Computed values

- isolated system of one neutral bromine atom and one neutral indium atom, lowest potential curve found, separated-atom asymptote set to zero: scalar-relativistic PBE0 (remark: not checked against measurements) interaction energy (0.7 Å apart) 848.5 eV, interaction energy (0.8 Å apart) 519.5 eV, interaction energy (0.9 Å apart) 317.1 eV, interaction energy (1 Å apart) 196.7 eV, interaction energy (1.1 Å apart) 125.0 eV, interaction energy (1.2 Å apart) 81.10 eV